Calculated properties

Calculations on Y6WO12 (R-3) ([0001] axis strained uniaxially by +1%) with DFT-PBEsol yield a hole mass (harmonic mean over directions) of 2.125 m_e, an energy relative to the unstrained cell of 0.821 meV/atom and a uniaxial stress, positive in tension of 2.102 GPa.
Calculations on B3AlNP3 (Amm2) with GAM yield a hole mass (harmonic mean over directions) of 0.316 m_e.
Calculations on AgCuAlInSe4 (I-4) with HLE16 yield a hole mass (harmonic mean over directions) of 0.501 m_e.
Calculations on K2LiGaF6 (Fm-3m) (under 2.5 GPa pressure) with DFT-r2SCAN (remark: doubtful) yield a hole mass (harmonic mean over directions) of 2.539 m_e.
With DFT-r2SCAN, we obtain for Al7PAs6 (R3m) a hole mass (harmonic mean over directions) of 0.294 m_e.
With DFT-r2SCAN, we obtain for YCoZn4 (F-43m) (at 2.5 GPa) a hole mass (harmonic mean over directions) of 0.207 m_e.
With WC, we obtain for cesium hexachloroniobate(V) (CsNbCl6) (F-43m) (remark: doubtful) a hole mass (harmonic mean over directions) of 3.024 m_e.
With DFT-r2SCAN, we obtain for C3H6MoN2O6 (P21/m) (remark: doubtful: the result may have an error that comes from the set-up or the analysis) a hole mass (harmonic mean over directions) of 7.026 m_e.
Calculations on aluminum selenide (Al2Se3) (Pna21) ([100] axis strained by +1.6%, remaining dimensions unchanged) with DFT-PBEsol yield a hole mass (harmonic mean over directions) of 0.302 m_e, an energy relative to the unstrained cell of 1.834 meV/atom and a uniaxial stress, positive in tension of 1.780 GPa.
Calculations on Pt2ZrTeSe5 (Cm) with DFT-PBEsol yield a hole mass (harmonic mean over directions) of 0.686 m_e.
Calculations on KInBiH (P3m1) with TASK yield a hole mass (harmonic mean over directions) of 0.133 m_e.
With DFT-r2SCAN, we obtain for Zn5SeTe4 (Cm) (+2% uniaxial strain along [001]) a hole mass (harmonic mean over directions) of 0.244 m_e, an energy relative to the unstrained cell of 2.794 meV/atom and a uniaxial stress, positive in tension of 1.709 GPa.
With PBEsol+D3(BJ), we obtain for B2Cl3I3 (P-6) (remark: doubtful) a hole mass (harmonic mean over directions) of 2.554 m_e.
With DFT-PBEsol, we obtain for LiLa2AgO2Se2 (P-4m2) a hole mass (harmonic mean over directions) of 0.500 m_e.
Calculations on AgRa2ReO6 (Fm-3m) with DFT-PBEsol (remark: doubtful) yield a hole mass (harmonic mean over directions) of 0.644 m_e.
Calculations on ZnB2SiO6 (R-3) with DFT-PBEsol (remark: doubtful) yield a hole mass (harmonic mean over directions) of 1.633 m_e.